Computed values

When the Fe-Li pair (Fe(Ga)–Li(Ga)) in wurtzite gallium mononitride (P63mc) (charge -2, Cs symmetry, local vibrational mode: the 5th highest of 9, mainly a stretch of N-Li, in a phonon gap) is calculated with r2SCAN meta-GGA, the share of the mode's kinetic energy (on an N 2.03 Å from the defect's Li) is 0.45, the share of the mode's kinetic energy (on the defect's Li) is 0.11, the share of the mode's kinetic energy (on an N 2.02 Å from the defect's Li, the higher in share of 2 such) is 0.09, the share of the mode's kinetic energy (on an N 2.02 Å from the defect's Li, the lower in share of 2 such) is 0.06, the share of the mode's kinetic energy (on an N 2.05 Å from the defect's Li) is 0.04 and the share of the mode's kinetic energy (on a nearby Ga) is 0.02.

When the N-vacancy pair (N(As)–Vac(Ga)) in ZB gallium monoarsenide (charge -1, C3v symmetry, local vibrational mode: the 2nd highest of 2) is calculated with r2SCAN meta-GGA (remark: the ground state's spin is unsure; the cell may be too small), the share of the mode's kinetic energy (on the defect's N) is 0.54, the share of the mode's kinetic energy (on a Ga 1.93 Å from the defect's N, the highest in share of 3 such) is 0.13, the share of the mode's kinetic energy (on a Ga 1.93 Å from the defect's N, the 2nd highest in share of 3 such) is 0.13, the share of the mode's kinetic energy (on a Ga 1.93 Å from the defect's N, the 3rd highest in share of 3 such) is 0.13 and the angle of the motion from a ⟨111⟩ direction (for the defect's N) is 0 degrees.